Simulation summary

Calculations on a (001)-oriented slab of Ni2PtF8 (roughly 8 angstroms thick, using the ordered phase's crystallographic axes) with EV93 (remark: not the ground state) yield a highest spin magnetic moment among all atomic sites of 1.682 Bohr magnetons.

With AM05, we obtain for Rb19BaCu4Sb8 [Cm, No. 8] (remark: doubtful: the moment doesn't fit the electron count, so bands are partly filled on this k-mesh) a highest spin magnetic moment among all atomic sites of 0.023 Bohr magnetons.

With HSE06, we obtain for a (001)-oriented surface of CaCoF4 [I41/a, No. 88] (8.2 Å slab) a highest spin magnetic moment among all atomic sites of 2.678 Bohr magnetons.

Calculations on a (10-10)-oriented surface of Cs2SrMnBr6 [P-3m1, No. 164] (20.0 Å slab) with HISS yield a highest spin magnetic moment among all atomic sites of 4.710 Bohr magnetons.

Calculations on W2V2S7Se [Cm, No. 8] with HSE12s yield a highest spin magnetic moment among all atomic sites of 1.193 Bohr magnetons.

Calculations on the point defect W_Ti in pyrochlore Lu2Ti2O7 [Fd-3m, No. 227] (1/8 substitution) with DD-PBE0 (remark: doubtful: differences from other cells or methods may come from unequal k-meshes, smearings or other settings) yield a highest spin magnetic moment among all atomic sites of 0.943 Bohr magnetons.

Calculations on a (110)-oriented surface of CsUAuTe3 [Cmcm, No. 63] (8.4 Å slab) with r2SCAN yield a highest spin magnetic moment among all atomic sites of 2.262 Bohr magnetons.

Calculations on FeNb2O6 [C2/m] with LDA+U yield a highest spin magnetic moment among all atomic sites of 3.692 Bohr magnetons. When FeNb2O6 (Pbcn) is measured, the ordered moment is 3.87 μB (for Fe, 4.2 K).

With r2SCAN, we obtain for the point defect Sb_S in Ba3SSe2 [C2/c, No. 15] (1/6 substitution) (remark: doubtful: two programs disagree under PBEsol) a highest spin magnetic moment among all atomic sites of 0.580 Bohr magnetons.

With HISS, we obtain for a (100)-oriented surface of Co2Pt3Ni4 [C2/m, No. 12] (10.4 Å slab) (remark: doubtful: the run may have ended in a false, metastable or unconverged electronic or spin state) a highest spin magnetic moment among all atomic sites of 2.587 Bohr magnetons.

Calculations on a (010)-oriented surface of TiVO4 [Imm2, No. 44] (3.8 Å slab) with HSE06 (remark: doubtful) yield a highest spin magnetic moment among all atomic sites of 0.767 Bohr magnetons.

With r2SCAN, we obtain for Be3Cd12AsSe14 [I-4] a highest spin magnetic moment among all atomic sites of 0.312 Bohr magnetons.

With vdW-DF-cx, we obtain for orthorhombic LaMnO3 a highest spin magnetic moment among all atomic sites of 3.537 Bohr magnetons. Experimentally, it has an ordered moment of 3.87 μB (orthorhombic, for Mn).

Calculations on the point defect Fe_Tc in alpha-TcCl3 (1/6 substitution) with r²SCAN+D3(BJ) (remark: doubtful: the cells may be in different spin or electronic states, so their differences needn't come from the stated change) yield a highest spin magnetic moment among all atomic sites of 3.314 Bohr magnetons.

With r2SCAN, we obtain for a (110)-oriented surface of brannerite-type UTi2O6 (3.4 Å slab) a highest spin magnetic moment among all atomic sites of 1.642 Bohr magnetons.

With TM, we obtain for Cs2CuMnI2Cl4 [Fmmm] a highest spin magnetic moment among all atomic sites of 4.189 Bohr magnetons.

Calculations on Ba3Rh2BiO9 [P-3m1, No. 164] with r²SCAN+rVV10 yield a highest spin magnetic moment among all atomic sites of 0.815 Bohr magnetons.

With LDA, we obtain for Cs6Na3Ir3OCl17 [P1] a highest spin magnetic moment among all atomic sites of 0.520 Bohr magnetons.

Calculations on a (11-20)-oriented surface of AgCuF6 [R-3, No. 148] (13.1 Å slab) with HISS yield a highest spin magnetic moment among all atomic sites of 1.328 Bohr magnetons.

Calculations on TiMn2S6 [C2/m] with r2SCAN yield a highest spin magnetic moment among all atomic sites of 3.067 Bohr magnetons.

Calculations on the point defect Se_S in Y2CuS2Te2O14 [P-1, No. 2] (1/6 substitution) with r2SCAN yield a highest spin magnetic moment among all atomic sites of 0.698 Bohr magnetons.

With LDA, we obtain for FrCuCl3 [C2/c] a highest spin magnetic moment among all atomic sites of 0.479 Bohr magnetons.

Calculations on a (010) film of SrNiF4 (about 7 Å thick (on the ordered crystal's own axes)) with HSE06 (remark: not the ground state) yield a highest spin magnetic moment among all atomic sites of 1.791 Bohr magnetons.

With r2SCAN, we obtain for NiRe2O8 [P-3m1, No. 164] a highest spin magnetic moment among all atomic sites of 1.707 Bohr magnetons.

With HSE06+D3(BJ), we obtain for a neutral Mo vacancy (site 3 of 3) in Mo3VS5Se3 [P3m1] (36-atom cell) a highest spin magnetic moment among all atomic sites of 1.125 Bohr magnetons.

Calculations on the point defect Ba_Cs in CsK2CoO2 [I4/mmm, No. 139] (1/5 substitution) with mBEEF yield a highest spin magnetic moment among all atomic sites of 1.801 Bohr magnetons.

With HSE06, we obtain for VHf2SeS5 [Cm] a highest spin magnetic moment among all atomic sites of 1.099 Bohr magnetons.

With r2SCAN, we obtain for the point defect Mg_i[0] in Mg3MoO6 [R-3, No. 148] (calculated in a cell of 40 atoms) (remark: doubtful: differences from other cells or methods may come from unequal k-meshes, smearings or other settings) a highest spin magnetic moment among all atomic sites of 0.559 Bohr magnetons.

With N12, we obtain for Ba3Fe3Si2TaO14 [P321] (remark: not the ground state) a highest spin magnetic moment among all atomic sites of 3.800 Bohr magnetons.

Calculations on UNCl [P4/nmm] with PBEsol+U yield a highest spin magnetic moment among all atomic sites of 2.001 Bohr magnetons.

Calculations on CoBr2 [P-3m1] with vdW-DF-cx+U+SOC yield a highest spin magnetic moment among all atomic sites of 2.638 Bohr magnetons and a largest single-atom μ_orb (magnitude) of 0.153 Bohr magnetons. In experiments on CoBr2 (P-3m1), the ordered moment is 2.8 μB (hexagonal, for Co, neutron diffraction).

Calculations on a (100)-oriented surface of NpOSe [P4/nmm, No. 129] (7.6 Å slab) with PBEsol (remark: doubtful: the result may have an error that comes from the set-up or the analysis) yield a highest spin magnetic moment among all atomic sites of 2.806 Bohr magnetons.